According to HSE06 on r2SCAN geometries, an In atom (neighbours O at 2.14, 2.15, 2.25 and 2.43 Å; nearest metal Zn at 2.86 Å; 3.22 Å from the defect) with the most spin in its sphere at an O vacancy holding one H (charge 0; as H on metal; the missing O was bonded to 2 In and 2 Zn; nearest metals Zn at 1.7 Å, Zn at 1.8 Å, Ga at 2.7 Å, In at 2.7 Å and Ga at 3.3 Å) in amorphous InGaZnO4 (cooled at 270 K/ps) (remark: not checked against measurements; a learned potential made the glass; it may ionize in a larger cell; this method's Ga and In couplings were 30 to 70% too small in two measured radicals; the isotropic part lacks core polarization; this form is never the stable one in HSE06) has an isotropic hyperfine parameter a for In-115 of 7392 MHz, a ¹¹⁵In hyperfine coupling tensor principal component (smallest in magnitude) of 7328 MHz, a ¹¹⁵In HFCC (intermediate-magnitude principal component) of 7343 MHz and a ¹¹⁵In HFCC (largest-magnitude principal component) of 7505 MHz.